First-principles data

Calculations on the reaction GaCH3(g) + NH2* → NH(GaH(CH3))* (insertion in a surface bond) at a surface In atom on H/InN(0001), with the reaction site excluded from the H coverage (H on 3 of every 4 surface atoms, including a neighbouring In, 1.30 nm² slab cell) with transition-state theory on r2SCAN+rVV10 (remark: not checked against measurements; its electronic state is in doubt; the path was followed in a higher electronic state; the surface has already gained unpaired spins; the surface rearranged as it relaxed) yield a log10(k/s⁻¹) from the adsorbed state at 400 °C of 3.1, a log10(k/s⁻¹) from the adsorbed state at 550 °C of 5.1 and a log10(k/s⁻¹) from the adsorbed state at 700 °C of 6.4.
With transition-state theory on HSE06-D3(BJ)//r2SCAN+rVV10 with a ωB97M-V cluster correction, we obtain for the etch step (*Si)SiF3 + Br(g) → *Si• + SiBrF3(g) (Br• breaking the last Si-Si back bond; once the site has reacted with 2 F2) on Si(100)-(2×1), with one F on each dimer atom (1.18 nm² cell) (remark: r2SCAN+rVV10 missed its lab check on barriers; a barrierless path may exist; its electronic state is in doubt; semilocal DFT tends to lower or remove radicals' barriers) a log10(k/s⁻¹) from the adsorbed state at 25 °C of 2.0 and a log10(k/s⁻¹) from the adsorbed state at 250 °C of 6.4.
Calculations on the reaction O-SnI3* + H2O → O-SnI2(OH)* + HI (co-reactant's ligand exchange; following O-H* + SnI4 → O-SnI3* + HI; the grafted Sn is bonded to one O of the surface) on (101)-oriented alpha-cristobalite SiO2 with a silanol number of 4.9 OH/nm2 (all single silanols) (calculated in a cell of 1.63 square nanometers) with transition-state theory on HSE06-D3(BJ)//r2SCAN+rVV10 (remark: r2SCAN+rVV10 missed its lab check on barriers; the products lie above the transition state; the saddle may be that of another motion) yield a log10(k/s⁻¹) from the adsorbed state at 300 °C of 2.5 and a log10(k/s⁻¹) from the adsorbed state at 400 °C of 3.9.
Calculations on the reaction C2H5* + H* → C2H6(g) (recombinative desorption) at two bonded surface atoms (Al-C2H5 and N-H) on otherwise clean AlN(11-20) (calculated in a cell of 1.07 square nanometers) with transition-state theory on rev-vdW-DF2//r2SCAN+rVV10 (remark: r2SCAN+rVV10 missed its lab check on barriers) yield a log₁₀ k at 1100 °C (barrier crossing, k in s⁻¹) of 7.9, a log₁₀ k at 1350 °C (barrier crossing, k in s⁻¹) of 8.7 and a log₁₀ k at 1600 °C (barrier crossing, k in s⁻¹) of 9.3.
Calculations on the reaction S-H* + TiCl4 → S-TiCl3* + HCl (first ligand exchange) on Ge(100)-(2×1) with SH-Ge-Ge-H dimers, all oriented the same way along the row (cell cross-section 1.28 nm² parallel to the surface) with transition-state theory on rev-vdW-DF2//r2SCAN+rVV10 (remark: r2SCAN+rVV10 missed its lab check on barriers) yield a log10(k/s⁻¹) from the adsorbed state at 300 °C of 7.3 and a log10(k/s⁻¹) from the adsorbed state at 400 °C of 8.1.
With transition-state theory on rev-vdW-DF2//r2SCAN+rVV10, we obtain for the ligand transfer F* + SiCl4 → Cl* + SiFCl3, which hands Cl to a top In atom (originally bonded to 3 O and 3 F) on fluorinated bixbyite In2O3(111), with 3.4 F per nm² (1.78 nm² cell) (remark: r2SCAN+rVV10 missed its lab check on barriers; the reagent may bind far more strongly at the surface's O) a log10(k/s⁻¹) from the adsorbed state at 150 °C of 1.5, a log10(k/s⁻¹) from the adsorbed state at 250 °C of 3.4 and a log10(k/s⁻¹) from the adsorbed state at 350 °C of 4.7.
With transition-state theory on r2SCAN+rVV10, we obtain for the etch step (*O)SiF3 + HCl(g) → *OH + SiClF3(g) (HCl breaking the last Si-O back bond; once the site has reacted with 2 HF; the site also has a dative bond to *NH2) on amorphous Si2N2O terminated with 1.7 NH2, 3.4 OH and 3.4 NH groups per nm² (reacting Si with initial Si–F 1.64, 1.64, 1.67 Å, Si–N 1.75 Å and Si–O 1.77 Å, 1.77 Å bond cleaved, 1.18 nm² supercell) (remark: this method missed its lab check on barriers; a higher saddle may lie on the way; a proton is already shared or passed in the adsorbed state; its edge-sharing tetrahedra may be unusually reactive; one patch of a glass that a learned potential made; one site of one small amorphous model; other bonds change too; the reference surface relaxed to a lower form; the surface is metastable, as it has a lower form) a log10(k/s⁻¹) for barrier crossing from the adsorbed state at 25 °C of -33.9, a log10(k/s⁻¹) for barrier crossing from the adsorbed state at 250 °C of -13.7 and a log10(k/s⁻¹) for barrier crossing from the adsorbed state at 600 °C of -2.8.
Calculations on the reaction OH* + N2H4 → NHNH2* + H2O (surface group's replacement) on hydroxylated rutile SnO2(110) with 4.7 on-top OH and 4.7 bridging OH per square nanometre (cell cross-section 1.29 nm² parallel to the surface) with transition-state theory on rev-vdW-DF2//r2SCAN+rVV10 (remark: not checked against measurements; a spin crossing wasn't calculated; charge probably enters the slab's conduction band, so it's sensitive to the k-mesh and method; sensitive to the slab's thickness) yield a log10(k/s⁻¹) from the adsorbed state at 300 °C of 7.4 and a log10(k/s⁻¹) from the adsorbed state at 400 °C of 8.3.
With transition-state theory on ωB97M-V//r2SCAN+rVV10, we obtain for the ligand transfer F* + AlCl(CH3)2 → Cl* + AlF(CH3)2, which hands Cl to a top Al atom (originally bonded to 5 F) on α-AlF3(11-20) (simulation cell with a 1.39 nm² cross-section parallel to the surface) (remark: r2SCAN+rVV10 missed its lab check on barriers; a higher saddle may lie on the way; a lower path may exist; the products lie above the transition state) a log10(k/s⁻¹) from the adsorbed state at 150 °C of 10.6, a log10(k/s⁻¹) from the adsorbed state at 250 °C of 10.9 and a log10(k/s⁻¹) from the adsorbed state at 350 °C of 11.1.
With transition-state theory on HSE06-D3(BJ)//r2SCAN+rVV10, we obtain for the reaction N-H* + BMe3 → N-BMe2* + CH4 (first ligand exchange) on (0001) face of β-Si3N4 bearing 6.0 NH2 and 6.0 NH per 100 Å² (calculated in a cell of 1.50 square nanometers) (remark: r2SCAN+rVV10 missed its lab check on barriers) a log10(k/s⁻¹) from the adsorbed state at 300 °C of 0.6 and a log10(k/s⁻¹) from the adsorbed state at 400 °C of 2.5.
With transition-state theory on rev-vdW-DF2//r2SCAN+rVV10, we obtain for the ligand transfer F* + Zn(C2H5)2 → C2H5* + ZnF(C2H5), which hands C2H5 to a top Hf atom (originally bonded to 6 F) on amorphous HfF4 (simulation cell with a 1.39 nm² cross-section parallel to the surface) (remark: r2SCAN+rVV10 missed its lab check on barriers; one site of one small amorphous model; the products lie above the transition state) a log10(k/s⁻¹) from the adsorbed state at 150 °C of 9.2, a log10(k/s⁻¹) from the adsorbed state at 250 °C of 9.8 and a log10(k/s⁻¹) from the adsorbed state at 350 °C of 10.2.
Calculations on the reaction BCl3 → BCl2* + Cl* (dissociative adsorption) on clean (0001) surface of Co (cell cross-section 0.84 nm² parallel to the surface) with transition-state theory on rev-vdW-DF2//r2SCAN+rVV10 (remark: r2SCAN+rVV10 missed its lab check on barriers) yield a log10(k/s⁻¹) from the adsorbed state at 100 °C of 11.8, a log10(k/s⁻¹) from the adsorbed state at 200 °C of 11.9, a log10(k/s⁻¹) from the adsorbed state at 300 °C of 12.0 and a log10(k/s⁻¹) from the adsorbed state at 400 °C of 12.1.
With transition-state theory on HSE06-D3(BJ)//r2SCAN+rVV10, we obtain for the reaction Cl* + H* → HCl(g) (recombinative desorption) at two bonded surface atoms (Ga-Cl and P-H) on otherwise clean GaP(110) (calculated in a cell of 1.25 square nanometers) (remark: r2SCAN+rVV10 missed its lab check on barriers; the products lie above the transition state) a log₁₀ k at 400 °C (barrier crossing, k in s⁻¹) of 2.0, a log₁₀ k at 550 °C (barrier crossing, k in s⁻¹) of 4.0 and a log₁₀ k at 700 °C (barrier crossing, k in s⁻¹) of 5.4.
Calculations on the reaction O-H* + AlMeCl2 → O-AlCl2* + CH4 (first ligand exchange) on hydroxylated α-Al2O3(0001) surface with 15.3 nm⁻² of bridging OH (calculated in a cell of 1.37 square nanometers) with transition-state theory on RPBE//r2SCAN+rVV10 (remark: r2SCAN+rVV10 missed its lab check on barriers) yield a log10(k/s⁻¹) from the adsorbed state at 100 °C of 3.7, a log10(k/s⁻¹) from the adsorbed state at 200 °C of 5.8, a log10(k/s⁻¹) from the adsorbed state at 300 °C of 7.2 and a log10(k/s⁻¹) from the adsorbed state at 400 °C of 8.1.
Calculations on the reaction AsH2* → AsH* + H* (decomposition of an adsorbed fragment; the group's H moves to a surface Ge atom that is two bonds from its site, and its As atom bonds to a surface Ge atom that is two bonds from its site) at the two atoms of one dimer (Ge-AsH2 and Ge-H) on otherwise clean Si(001)-(2×1) with all first-layer atoms being Ge (cell cross-section 2.36 nm² parallel to the surface) with transition-state theory on r2SCAN+rVV10 (remark: this method missed its lab check on barriers; a bare dimer is flat rather than buckled in some state; a spin crossing wasn't calculated; a state with two lone dangling bonds may have a lower, spin-polarized form; its electronic state is in doubt) yield a log10 k (k in s⁻¹) at 400 °C of 7.0, a log10 k (k in s⁻¹) at 600 °C of 8.3, a log10 k (k in s⁻¹) at 800 °C of 9.1 and a log10 k (k in s⁻¹) at 1000 °C of 9.7.
Calculations on the reaction Cl* + H* → HCl(g) (recombinative desorption) at two top atoms that face each other across a trough (Ga-Cl and Sb-H) on otherwise clean GaSb(110) surface (cell cross-section 1.58 nm² parallel to the surface) with transition-state theory on RPBE//r2SCAN+rVV10 (remark: r2SCAN+rVV10 missed its lab check on barriers) yield a log10 k (k in s⁻¹) at 400 °C of 9.5, a log10 k (k in s⁻¹) at 550 °C of 10.1 and a log10 k (k in s⁻¹) at 700 °C of 10.5.
With transition-state theory on r2SCAN+rVV10, we obtain for the reaction Sb(CH3)3(g) → Sb(CH3)2* + CH3* (dissociative adsorption) at the two atoms of one dimer (bare As and bare As) on clean GaAs(001)-β2(2×4) (the dimer is a top one, 2.55 nm² cell) (remark: this method missed its lab check on barriers; a higher saddle may lie on the way; the adsorbed state is at another site) a log10(k/s⁻¹) from the adsorbed state at 400 °C of -10.3, a log10(k/s⁻¹) from the adsorbed state at 550 °C of -6.0 and a log10(k/s⁻¹) from the adsorbed state at 700 °C of -3.1.
Calculations on the reaction SiH3* → SiH2* + H* (decomposition of an adsorbed fragment; the group's H moves to a surface Si atom that is three or more bonds from its site) at the two atoms of one dimer (Si-SiH3 and Si-H) on otherwise clean Si(001)-2×1 with one C atom in the nearest top site of the same kind that isn't bonded to the site (cell cross-section 2.36 nm² parallel to the surface) with transition-state theory on r2SCAN+rVV10 (remark: this method missed its lab check on barriers; a bare dimer is flat rather than buckled in some state; a lower path may exist; a spin crossing wasn't calculated; a structure isn't fully relaxed; its electronic state is in doubt) yield a log10 k (k in s⁻¹) at 400 °C of 6.5, a log10 k (k in s⁻¹) at 600 °C of 8.0, a log10 k (k in s⁻¹) at 800 °C of 8.9 and a log10 k (k in s⁻¹) at 1000 °C of 9.5.
With transition-state theory on r2SCAN+rVV10, we obtain for the reaction Pb (adatom) + Si (top layer) → Pb (top layer) + Si (adatom) (an adatom's exchange into the top layer) on bare Si(001)-(2×1) surface, biaxial strain +1.5% (cell cross-section 2.44 nm² parallel to the surface) (remark: not checked against measurements; a bare dimer is flat rather than buckled in some state; a structure isn't fully relaxed; its electronic state is in doubt; on this stretched face a flat dimer may be lower) a log10 k (k in s⁻¹) at 400 °C of -0.2, a log10 k (k in s⁻¹) at 600 °C of 2.9, a log10 k (k in s⁻¹) at 800 °C of 4.8 and a log10 k (k in s⁻¹) at 1000 °C of 6.2.
With transition-state theory on r2SCAN+rVV10, we obtain for the reaction PH2* → PH* + H* (decomposition of an adsorbed fragment; the group's H moves to a surface C atom that is two bonds from its site) at two neighbouring top atoms (C-PH2 and bare C) on diamond(111) otherwise covered with H (calculated in a cell of 0.88 square nanometers) (remark: this method missed its lab check on barriers) a log₁₀ k at 700 °C (barrier crossing, k in s⁻¹) of 11.4, a log₁₀ k at 900 °C (barrier crossing, k in s⁻¹) of 11.7 and a log₁₀ k at 1100 °C (barrier crossing, k in s⁻¹) of 11.9.
Calculations on the reaction W(CO)6 → W(CO)5* + CO* (dissociative adsorption) on clean (111) surface of Al (cell cross-section 1.10 nm² parallel to the surface) with transition-state theory on rev-vdW-DF2//r2SCAN+rVV10 (remark: r2SCAN+rVV10 missed its lab check on barriers) yield a log10(k/s⁻¹) from the adsorbed state at 300 °C of 9.2 and a log10(k/s⁻¹) from the adsorbed state at 400 °C of 9.4.